{"compound": "K3B12H12I", "space_group": "R-3m", "method": "r2SCAN meta-GGA", "remark": "has imaginary modes", "ω_LO,max [1/cm]": 2600}
{"compound": "Sr2MgSb2", "space_group": "Cmc21", "system": "holes", "method": "r2SCAN + SOC", "remark": "The undoped crystal's own electrons and holes change the coefficient by 10 μV/K or more up to 10¹⁸ per cm³ at 900 K, and the second set's often at heavier doping and lower temperature too. Those values hang on the gap, and on giving electrons and holes the same relaxation time. r2SCAN usually makes a gap too narrow. HSE06 gives these bands a gap of 1.17 eV", "maximum power factor divided by relaxation time at 300 K [×10¹⁰ W/(m K² s)]": 5.2, "maximum power factor divided by relaxation time at 600 K [×10¹⁰ W/(m K² s)]": 14, "maximum power factor divided by relaxation time at 900 K [×10¹⁰ W/(m K² s)]": 22}
{"compound": "Au2BaS2", "space_group": "I4_1/amd", "method": "r2SCAN+rVV10", "remark": "without LO-TO splitting", "highest-frequency Γ mode without LO–TO splitting [1/cm]": 355}
{"compound": "AlSiP", "space_group": "P3m1", "method": "r2SCAN meta-GGA", "phonon cut-off frequency ν_max [1/cm]": 504, "maximum longitudinal phonon frequency at the Gamma point [1/cm]": 504, "average phonon wavenumber [1/cm]": 316, "Debye temperature from the first moment of the phonon density of states [K]": 606, "width of the largest phonon bandgap [1/cm]": 0, "ZPE [meV per atom]": 58.7}
{"compound": "stannite-type copper zinc silicon sulfide", "method": "r2SCAN meta-GGA", "formation energy [eV atom⁻¹]": -0.7}
{"compound": "In2SiO5", "space_group": "Pnnm", "system": "at 600 K", "method": "r2SCAN meta-GGA", "lattice contribution to the thermal conductivity [W/(m K)]": 3.1, "κ_L (isotopically pure) [W/(m K)]": 3.1, "lattice thermal conductivity including grain-boundary scattering (100 nm grains) [W/(m K)]": 2.3, "phonon thermal diffusivity D_ph [mm²/s]": 1.2, "ρc_v [MJ/(m³ K)]": 2.60, "C_v-weighted anharmonic phonon linewidth as % of frequency": 3.7}
{"compound": "TiLaSbO6", "space_group": "P312", "system": "at 300 K", "method": "r2SCAN meta-GGA", "phonon frequency at 50% of cumulative κ_lat (grain size 100 nm) [1/cm]": 75, "phonon frequency at 90% of cumulative κ_lat (grain size 100 nm) [1/cm]": 268}
{"compound": "SrBi2F8", "space_group": "C2/m", "method": "r2SCAN meta-GGA", "remark": "has imaginary modes; without LO-TO splitting", "highest-frequency Γ mode without LO–TO splitting [1/cm]": 427}